Calculated properties

trigonal Ag5SnPbO6 [P312, trigonal] (-2.25% [11-20] uniaxial strain, lateral dimensions fixed) was studied in GGA-PBE, where its density of states within about 0.4 eV of the Fermi level equals 0.123 states/eV per atom, its energy relative to the unstrained cell equals 3.050 meV/atom and its uniaxial stress, positive in tension equals -2.939 GPa.
Within MS2, hexagonal WCoGe [P-62m, hexagonal] (nonmagnetic calculation) is found to have a density of states within about 0.4 eV of the Fermi level of 0.945 states/eV per atom.
orthorhombic VFe6Co5 [Cmmm, orthorhombic] (shear strain of +4.5% between the [100] and [010] directions) was studied in WC (remark: doubtful), where its density of states within about 0.4 eV of the Fermi level equals 0.774 states/eV per atom, its spin polarisation near the Fermi level equals -44.31 % and its largest spin moment on one atom equals 2.789 μB.
In3Ag5O4 [C2/m] (at 6 GPa) was studied in GGA-PBEsol, where its density of states within about 0.4 eV of the Fermi level equals 0.305 states/eV per atom.
Within GGA-PBEsol, monoclinic TaWN2 [Cm, monoclinic] (-0.8% (001) biaxial strain) is found to have a density of states within about 0.4 eV of the Fermi level of 0.390 states/eV per atom, an energy relative to the unstrained cell of 2.841 meV/atom and a mean in-plane stress, positive in tension of -4.376 GPa.
tetragonal MnFePtNi [P4mm, tetragonal] (under biaxial strain of +3% in the (100) plane, other dimensions fixed) was studied in LDA, where its density of states within about 0.4 eV of the Fermi level equals 0.977 states/eV per atom, its largest spin moment on one atom equals 3.058 μB, its energy relative to the unstrained cell equals 32.76 meV/atom and its mean in-plane stress, positive in tension equals 13.71 GPa.
Within vdW-DF-cx, monoclinic Cs3Cu8Se6 [C2/m, monoclinic] (under biaxial strain of +1% in the (001) plane, other dimensions fixed) (remark: doubtful) is found to have a density of states within about 0.4 eV of the Fermi level of 0.241 states/eV per atom.
orthorhombic NbWMo2S8 [Pmm2, orthorhombic] (pressurized to 6 GPa) was studied in LDA (remark: doubtful), where its density of states within about 0.4 eV of the Fermi level equals 0.233 states/eV per atom.
orthorhombic Ti2NbN3 [Fmmm, orthorhombic] was studied in LDA, where its density of states within about 0.4 eV of the Fermi level equals 0.419 states/eV per atom.
monoclinic Au2CuIn3Sn6 [Cm, monoclinic] was studied in r²SCAN, where its density of states within about 0.4 eV of the Fermi level equals 0.402 states/eV per atom.
orthorhombic TaWMo2Se8 [Pmm2, orthorhombic] was studied in GFN1-xTB (tight binding), where its density of states within about 0.4 eV of the Fermi level equals 0.295 states/eV per atom, its shear modulus (Hill average) equals 27.51 GPa, its Young's modulus (Hill average) equals 69.88 GPa and its Poisson's ratio (Hill average) equals 0.270.
Within r2SCAN+rVV10, trigonal InSc5N5Sb [P3m1, trigonal] is found to have a density of states within about 0.4 eV of the Fermi level of 0.157 states/eV per atom.
orthorhombic HgInSnO4 [Pmc21, orthorhombic] was studied in SCAN, where its density of states within about 0.4 eV of the Fermi level equals 0.143 states/eV per atom.
Within GGA-PBEsol, orthorhombic Ag11CuSn4 [Amm2, orthorhombic] (+1.6% (001) biaxial strain) is found to have a density of states within about 0.4 eV of the Fermi level of 0.264 states/eV per atom, an energy relative to the unstrained cell of 2.970 meV/atom and a mean in-plane stress, positive in tension of 1.524 GPa.
WV5N6 [C2/m] was studied in GGA-PBE, where its density of states within about 0.4 eV of the Fermi level equals 0.446 states/eV per atom.
Within BLYP, Zr3Si [P42/n] is found to have a density of states within about 0.4 eV of the Fermi level of 1.018 states/eV per atom.